| formula | symmetry | system | theory | remark | result |
|---|---|---|---|---|---|
| Ag2SnGeS4 | Pmn2_1, #31 | (010) facet, terminated by 2 S, with 2 Ag beneath, from the bulk band edges | DFT-r2SCAN | - | E_vac − E_CBM 3.9 eV |
| CaNiZnSi2 | I-4m2, #119 | (001) facet, terminated by half a layer of Ca, with Si beneath | DFT-r2SCAN | - | surface energy averaged over both terminations 1.55 J/m²; average isotropic surface stress (positive = tensile) 0.6 N/m |
| La2MgIn8 | P4/mmm, #123 | (001) facet, terminated by half a layer of Mg, with 2 In beneath | DFT-r2SCAN | - | isotropic part of the surface stress tensor (positive for tension) 1.6 N/m |
| Cu2Al2Te3Se | C2, #5 | N_{Se} defect, under the most favorable growth conditions for the defect | r2SCAN+rVV10 with HSE06 band edges | - | E_f(q = 0, EF = E_VBM) 2.92 eV; E_f(q = -1, EF = E_VBM) 2.98 eV |
| MgFe(CO3)2 | P-1, #2 | (011) facet, terminated by 2 O, with MgFeC2O2 beneath, from the bulk band edges | DFT-HSE06 | - | valence band maximum below the vacuum level 6.2 eV |
| tetragonal lead titanate | P4mm, #99 | N_{O} defect, Wyckoff position 2c at (0.5, 0, 0.35) | r2SCAN with HSE06 band edges | - | no. of unpaired e⁻ (charge +3) 0.00; no. of unpaired e⁻ (charge +2) 1; no. of unpaired e⁻ (charge +1) 0.00; no. of unpaired e⁻ (charge -1) 0.00 |
| ZnGaAsS | R3m, #160 | V_{Zn} defect | r2SCAN with HSE06 band edges | further charges may be stable | (1−/2−) defect level above the top of the valence band 0.68 eV; (1−/2−) defect level below the bottom of the conduction band 1.24 eV |
| ScSb3Te6 | R-3m, #166 | neutral V_{Te} defect, under Te-rich growth conditions, 3a site at x = 0, y = 0, z = 0 | r2SCAN+rVV10 | - | total magnetic moment change ΔM 0.0 μB |
| MgIn2SnAs4 | I-42m, #121 | Sb_{Sn} defect | DFT-HSE06 | - | (1+/0) defect level above the top of the valence band 0.92 eV; (1+/0) defect level below the bottom of the conduction band 0.00 eV |
| ErPtBi | F-43m | (111) surface, ending in Er over Pt | DFT-r2SCAN | - | work function φ 3.1 eV |
| monoclinic zirconia | P2_1/c, #14 | F_{O}-Mg_{Zr} | DFT-r2SCAN | - | energy of the lowest-lying structure found with net charge -1 and pair distance 3.61 Å, referenced to the closest pair 0.55 eV; energy of the lowest-lying structure found with net charge -1 and pair distance 3.75 Å, referenced to the closest pair 0.59 eV; energy of the lowest-lying structure found with net charge -1 and pair distance 3.96 Å, referenced to the closest pair 0.56 eV; energy of the lowest-lying structure found with net charge -1 and pair distance 4.31 Å, referenced to the closest pair 0.56 eV; energy of the lowest-lying structure found with net charge -1 and pair distance 4.57 Å, referenced to the closest pair 0.56 eV; energy of the lowest-lying structure found with net charge -1 and pair distance 4.81 Å, referenced to the closest pair 0.56 eV |
| monoclinic HfO2 | P21/c | S on O's site next to interstitial Li | PBE0 | S_O–Li_i(+7) may not be converged; S_O–Li_i(+5) may not be converged; the host may rearrange around S_O–Li_i(+7); a level of S_O–Li_i may be missing | (7+/5+) defect level above the top of the valence band 1.06 eV |
| Ba3GeO | Pnma, #62 | (001) facet, terminated by 2 Ba, with Ba beneath, from the bulk band edges | DFT-HSE06 | - | E_vac − E_CBM 1.2 eV |
| IGZO | P2/m, #10 | Li_{Zn}-Li_{Zn}, chemically ordered alloy | DFT-HSE06 | the host may rearrange around Li_Zn–Li_Zn(0) | total magnetic moment in charge state 0 0 μB |
| Bi2ZnF12 | P-1, #2 | (011) facet, F-terminated, with F and F beneath | r2SCAN+rVV10 | - | γ_surf 0.4 J/m² |
| Mg4VN4 | P-1, #2 | (221) facet, N-terminated, with MgVN beneath | DFT-r2SCAN | - | γ_surf 0.9 J/m² |